| compound | system | method | mean in-plane stiffness (2D Young's modulus) [N/m] |
|---|---|---|---|
| MoSeTe | two-dimensional (2D) nanosheet | PET-OMAD-S (machine-learned potential) | 94.34 |
| MoS2 | two-dimensional (2D) nanosheet | DFT (PBE) | 124.5 |